Calculations on [TiO(H$_{2}$O)$_{5}$]²⁺(aq) + C$_{6}$H$_{6}$O(aq) ⇌ [Ti(C$_{6}$H$_{5}$O)(OH)(H$_{2}$O)$_{4}$]²⁺(aq) + H$_{2}$O (ligand, in any protonation state: phenolate) with PBE0-D3(BJ)/SMD//B3LYP-D4 with no outer waters (remark: not checked against measurements, and ωB97M-V/SMD's mean absolute error on binding constants is 9.3 log units) yield a log10 of the equilibrium constant at 25 °C of -1.1. Calculations on interstitial Be in cubic BAs (space group F-43m) (in the lowest form on its migration path) with PBEsol (remark: not checked against measurements) yield a relaxation volume (charge +2, Fermi level at the valence band top) of 7.1 Å³ and a relaxation volume (charge +2, Fermi level at the conduction band bottom) of 4.8 Å³. With ωB97M-V/C-PCM//B3LYP-D4, we obtain for the Ti-O bond-breaking reaction in wet etching of Ti silicate by aqueous HCl (cluster model Ti(OH)$_{3}$-OSi(OH)$_{3}$) (3 further explicit waters, etchant at 1 mol/L, its parts already together, a path on which the metal first binds the new group) (remark: this method missed its lab check; the vibrations don't confirm a saddle; includes the metal's uptake of water; the metal may hold too few waters; forms with a further bridge, which can be much lower, were left out) a Gibbs energy of the third transition state relative to the separated reactants (Ti-O breaks, 25 °C) of -5.4 kJ/mol. Calculations on Ni(EtCp)2 adsorbed on Al/Ni-terminated NiAl(110) precovered with 1.8 CH3CH(CH2)CH3 per nm² (1.64 nm² cell) with RPBE//rev-vdW-DF2 (remark: the same calculation in rev-vdW-DF2 missed its lab check on clean surfaces; it binds differently on the clean surface) yield a change in adsorption energy from the clean surface (positive if weaker) of 0.11 eV. With optB86b-vdW, we obtain for a 4-layer stack of WSi2N4 in AbBcBbA BcCaCcB AbBcBbA BcCaCcB stacking (sites lettered from the bottom, anions in capitals) (remark: not checked against measurements; this method probably binds layers somewhat too strongly) an interlayer binding energy (per interface) of 27.57 meV/Å². With r2SCAN on HSE06 geometries, we obtain for a C$_\text{O}$-Mg$_\text{Hf}$ pair in orthorhombic hafnium oxide (space group Pca2$_{1}$, orthorhombic) (charge +1, spin 1/2, on the O site with 3 Hf at a mean 2.10 Å, about C1 symmetry, nucleus: Mg with 6 O at 1.96 to 2.34 Å and 1 C at 2.22 Å, part of the defect, 2.22 Å from the atom with the most spin) (remark: the electron may be partly the host's own) a net spin on the atom (in its Voronoi cell) of 0.021 electrons. Calculations on heavily tungsten-doped β-Ga$_{2}$O$_{3}$ (C2/m) with dopants occupying 8.33% of the gallium sites (3.2×10²¹ atoms/cm³) (periodic array of neutral dopants, site beside 6 O, at the undoped r2SCAN lattice, site symmetry m, no spin-orbit coupling) with LAK on r2SCAN geometries (remark: not checked against measurements) yield a theoretical mean energy of the lowest majority-spin impurity band in the gap (above the valence band edge) of 3.08 eV, a theoretical bottom of the lowest majority-spin impurity band in the gap (above the valence band edge) of 2.90 eV, a theoretical top of the lowest majority-spin impurity band in the gap (above the valence band edge) of 3.19 eV, a filling of the lowest majority-spin impurity band in the gap of 100 %, a share on W of the lowest majority-spin impurity band in the gap of 81 % and a share on W's neighbors of the lowest majority-spin impurity band in the gap of 10 %. With HISS + transition-state theory with r2SCAN prefactors, we obtain for interstitial chlorine in amorphous indium zinc oxide (In:Zn = 1:3) (mean over sites) (remark: a learned potential made the glass; not checked against measurements; a lower hop is often missed; one hop doesn't show how mobile it is) a log10 of the lowest-barrier hop's rate per second (charge -1, Cl moves to another place, at 100 °C) of -5.7, a log10 of the lowest-barrier hop's rate per second (charge -1, Cl moves to another place, at 250 °C) of -0.4 and a log10 of the lowest-barrier hop's rate per second (charge -1, Cl moves to another place, at 400 °C) of 2.4. Calculations on the reaction Mo(PhEt)2* → Mo(cyclo[C(CHCH3)CHCHCHCHCH])(PhEt)* + H* on Mo(321) precovered with 7.8 O per nm² (1.67 nm² cell, PhEt: ethylbenzene) with r2SCAN+rVV10//rev-vdW-DF2 (remark: the same calculation in rev-vdW-DF2 missed its lab check on clean surfaces' barriers) yield an energy of the transition state relative to the gas-phase reactant of -2.52 eV. With r2SCAN+rVV10, we obtain for the reaction Si2Cl6 → SiCl3* + SiCl3* (dissociative adsorption; SiCl3 = trichlorosilyl) on clean (110) surface of GaAs (1.35 nm² cell) (remark: not checked against measurements) a reaction energy (from the separated reactants to the product) of -1.36 eV. With RPBE//rev-vdW-DF2, we obtain for the reaction N2H4* → NH2NH* + H* on Ru(0001) precovered with 1.3 dmbd per nm² (1.59 nm² cell, dmbd: 2,3-dimethylbutadiene) (remark: not checked against measurements) a reaction energy (each species adsorbed separately) of -0.63 eV. With rev-vdW-DF2, we obtain for a single ZrS$_{2}$ sheet on a polar monolayer In$_{2}$Te$_{3}$ substrate of the α-In$_{2}$Se$_{3}$ structure type (2×2 on √3×√3 cells, rotated by 30°, the polar layer strained to fit, as the polar layer's dipole switches from away from ZrS2 to toward it) (remark: not checked against measurements; rough, as the gap is nearly or fully closed; sensitive to the choice of valence shells) a change in energy of -0.63 meV/Å². Calculations on the Ag$_\text{Ga}$ defect in luzonite-type AlGa$_{3}$As$_{4}$ (an ordered alloy) with HSE06 (remark: less sure for a partly filled d or f shell) yield a transition level above valence band (0/-1) of 0.38 eV, a transition level below conduction band (0/-1) of 1.30 eV, a transition level above valence band (-1/-2) of 0.75 eV and a transition level below conduction band (-1/-2) of 0.92 eV. With r2SCAN, we obtain for an O atom (bonded to 3 Ga; 3.35 Å from the defect) at an O vacancy holding one H (charge +1; as H on metal; the missing O was bonded to 2 Ga and 1 Zn; nearest metals Ga at 1.8 Å, Ga at 2.7 Å, Zn at 3.0 Å, Zn at 3.5 Å and Ga at 3.6 Å) in gallium zinc oxide (amorphous, 1 Ga per 1 Zn) (remark: not checked against measurements; a learned potential made the glass; without the cell's charged background, about 0.2 eV higher per unit of positive charge; with the core hole its sign may differ) an initial-state O 1s binding-energy shift (relative to its element's mean in the defect-free film) of 0.73 eV and an initial-state O 1s binding-energy shift (relative to the same atom without the defect) of 0.34 eV. With PBEsol, we obtain for yttrium diffusion along the Σ11 (113)[1$\bar{1}$0] symmetric tilt grain boundary in face-centered cubic rhodium (remark: the same calculation in r2SCAN missed its lab check) an energy of the substitutional Y above the most stable state of Y there of 0.00 eV and an energy of the pair of substitutional Y and a vacancy on Rh sites above the most stable state of Y there of 0.03 eV. Calculations on a B$_\text{Si}$-Fe$_\text{i}$ pair in silicon (net spin 4 μB at charge +1 and 3 μB at charge 0) with HISS yield a mass-weighted displacement ΔQ between the charge states (+1/0) of 1.17 amu^½ Å and a largest displacement of an atom between the charge states (+1/0) of 0.09 Å. With r2SCAN, we obtain for an In atom (bonded to 5 O and 1 H; to 6 O without the defect; 2.16 Å from the defect) at an O vacancy holding one H (charge +1; as H on metal; the missing O was bonded to 2 In and 1 Ga; nearest metals In at 1.8 Å, In at 2.2 Å, Ga at 2.8 Å, In at 3.2 Å and In at 3.6 Å) in amorphous InGaZnO_x (In/Ga/Zn molar ratio 10/1/1) (remark: such values missed their lab check, which had only other elements; a learned potential made the glass) a quadrupole coupling C_Q of ¹¹⁵In of 229 MHz and a field-gradient asymmetry η of 0.76. Calculations on polar orthorhombic (Pca21) ZrO$_{2}$ with Ba on 6.25% of the cation sites and compensating vacancies on 3.12% of the O sites (clamped to the polar phase's (001) plane at +2% biaxial strain, in its own lowest orientation, one quasi-random Zr30Ba2O62 cell) with HSE06 on r2SCAN+rVV10 geometries (remark: not checked against measurements) yield a theoretical band gap (counting any defect levels) of 5.2 eV. Calculations on a single Al adatom on diamond(111), with one H on each top C atom with PBEsol (remark: the same calculation in r2SCAN+rVV10 missed its lab check on metal adatoms) yield an adsorption energy from the free atom (negative if bound) of -0.252 eV. Calculations on the aqueous cleavage of the Ti-N bond of Ti(OH)3-NHTi(OH)3 (a cluster model of the oxidised surface of a nitride of Ti) by oxalic acid (3 further explicit waters, etchant at 1 mol/L, a path on which the metal first binds the new group) with LC-ωPBE-D3(BJ)/SMD//B3LYP-D4 (remark: this method missed its lab check; the metal has fewer neighbors than in many solids, so may react far more easily than its film; the metal may hold too few waters; ωB97M-V's barriers on metals are below measured ones; forms with a further bridge, which can be much lower, were left out) yield a Gibbs energy barrier at 25 °C (largest rise from the reactants or any minimum reached first) of 34.5 kJ/mol and a log10 of the Eyring rate per bond in s⁻¹ (25 °C, 1 mol/L of etchant) of 6.8. Calculations on a Li$_\text{Al}$-S$_\text{N}$ pair in aluminum nitride (charge 0, spin 1/2, about Cs symmetry, nucleus: Al with 4 N at 1.89 to 1.90 Å, 2.82 Å from the atom with the most spin) with PBEsol on HSE06 geometries yield a quadrupole coupling eQVzz/h of ²⁷Al of 1.77 MHz and a net spin on the atom (in its Voronoi cell) of -0.001 electrons. Calculations on a layer of atomic F on the Ru/Si-terminated CsCl-type RuSi(110) surface (9.6 F atoms/nm²) with rev-vdW-DF2 (remark: this method missed its lab check on pure metals; metastable, as a structure with another adatom moved lies lower) yield a mean adsorption energy per F atom (F taken from gaseous HF minus ½ H2, negative if exothermic) of -0.65 eV. Calculations on the Ni$_\text{Ga}$ defect in gallium nitride (charge -1, 2 unpaired electrons, no free-carrier scattering, 1e20 defects/cm³, averaged over directions) with r2SCAN + T-matrix and Boltzmann transport (remark: this method missed its lab check on dopants that give free carriers; the defect's scattering is probably a little low; leaves out scattering by the defect's spin or reorientation) yield a lattice thermal conductivity at 300 K (with only the defect's force-constant change) of 124 W/(m K). Calculations on Ru on Ti's site in rutile TiO2 (space group P42/mnm) (charge 0, spin 1, about D2h symmetry, nucleus: O with 3 Ti at 1.94 to 1.98 Å, 4.58 Å from the atom with the most spin, mean of 8 alike) with HSE06 yield an isotropic ¹⁷O hyperfine coupling a of -0.11 MHz, an axial ¹⁷O hyperfine coupling b (A∥ = a + 2b) of -0.23 MHz, a quadrupole coupling eQVzz/h of ¹⁷O of 1.71 MHz, a field-gradient asymmetry η of 0.85, a net spin on the atom (in its Voronoi cell) of 0.002 electrons and a net p spin on the atom (in its PAW sphere) of 0.001 electrons. With r2SCAN, we obtain for an In atom (neighbours O at 2.10, 2.14, 2.19 and 2.40 Å; nearest metal Ga at 2.94 Å; 3.43 Å from the defect) with the most spin in its sphere at an O vacancy holding one H (charge 0; as H on metal; the missing O was bonded to 2 In and 1 Zn; nearest metals In at 2.0 Å, Zn at 2.1 Å, In at 2.6 Å, Ga at 3.2 Å and Ga at 3.3 Å) in a-InGaZnO$_{4}$ obtained at a quenching rate of 270 K ps⁻¹ (remark: a learned potential made the glass; it may ionize in a larger cell; this form is never the stable one in HSE06) a net s spin on the atom (in its PAW sphere) of 0.193 electrons, a net p spin on the atom (in its PAW sphere) of 0.067 electrons and a net d spin on the atom (in its PAW sphere) of 0.002 electrons. Calculations on the reaction Pt(MeCp)* + O* → Pt* + cyclo[C(CH3)(O)CHCHCHCH]* on Pt(111) with harmonic transition-state theory on RPBE//rev-vdW-DF2 (remark: the saddle is only one stage's, and another may be higher; the barrier may be too low, as DFT didn't follow the whole path; DFT didn't follow the whole path) yield a log10 of the forward rate constant in s⁻¹ (200 °C, per site at unit coverages) of -9.5, a log10 of the forward rate constant in s⁻¹ (300 °C, per site at unit coverages) of -6.0, a log10 of the forward rate constant in s⁻¹ (400 °C, per site at unit coverages) of -3.4 and a log10 of the backward rate constant in s⁻¹ (300 °C, per site at unit coverages) of 4.1. With PW6B95-D3(BJ)//ωB97X-D3(BJ), we obtain for the reactant complex of the gas-phase ligand exchange V(N(CH3)2)4 + AlCl3 → V(N(CH3)2)3Cl + Al(N(CH3)2)Cl2 (doublet) (remark: not checked against measurements) an enthalpy at 298 K relative to the separated reactants of -183.3 kJ/mol. Calculations on Zn diffusion by exchange with a vacancy in hexagonal hafnium diboride (space group P6/mmm, hexagonal) (on Hf's site, paired with a vacancy of Hf) with optB86b-vdW on r2SCAN geometries (remark: not checked against measurements; may not be converged with the cell's size) yield a solute-vacancy binding energy (positive if they attract) of -0.19 eV. With LAK ΔSCF on r2SCAN geometries, we obtain for a Zn atom (with a share of the trapped electrons; neighbours O at 1.92, 1.94 and 2.01 Å; nearest metal Zn at 2.47 Å; 4.43 Å from the defect) at interstitial H (charge -1; as a hydroxyl; nearest metals Ga at 2.2 Å, Ga at 2.5 Å, Zn at 2.6 Å, Zn at 2.6 Å and Zn at 2.9 Å) in gallium zinc oxide (amorphous, 1 Ga per 5 Zn) (remark: not checked against measurements; a learned potential made the glass; it may ionize in a larger cell; metals trap two of the electrons, and in HSE06 such forms are almost never as stable as charge +1; without the cell's charged background, about 0.2 eV higher per unit of positive charge) a core-level Zn 2p binding-energy shift (relative to its element's mean in the defect-free film) of -0.27 eV. Calculations on the band of the scissor of CH2 bonded to C and N (mixed with the antisymmetric deformation of CH3 bonded to N; antisymmetric deformation of CH3 bonded to C; 4 modes per cell) at the reacting site after the step Hf(NEtMe)4 → Hf(NEtMe)3* + NEtMe* on adsorbate-free Ge(100) with tilted dimers in a p(2×2) arrangement (1.3 nm² cell) with rev-vdW-DF2 (remark: not checked against measurements; the product may have lower forms) yield an infrared intensity (per cell, field normal to the surface) of 2.8 km/mol. With r2SCAN+rVV10 with HSE06 band edges + a hydrogenic model with r2SCAN's band mass, we obtain for the Si$_\text{Pb}$ defect in galena (lead sulfide) (remark: spin-orbit coupling matters here, and is left out; this method missed its lab check) a transition level above valence band (+2/+1) of 0.80 eV, a transition level below conduction band (+2/+1) of 0.00 eV, a transition level above valence band (+1/0) of 0.80 eV and a transition level below conduction band (+1/0) of 0.00 eV. With HISS, we obtain for F-decorated O vacancy near the interface of amorphous La$_{2}$O$_{3}$ on amorphous SiO$_{2}$ (1.8 Å into the amorphous La2O3 from interface 1) (remark: one site in one model; the defect moves or rebonds away from this site; a lower structure may be missing; includes a wider rearrangement of the stack; an unsure charge correction; not checked against measurements) a binding energy (positive if bound) relative to a free F atom (Fermi level at the VBM of amorphous La2O3) of 6.17 eV.